Computed values

rhombohedral AlB4P3As2 (R3m), at 1.5 GPa by GFN1-xTB (tight binding) => calculated E_gap 0.4 eV
ZrHfSe2Te2 (P2/m) by HSE06+D3(BJ) => calculated E_gap 0.0 eV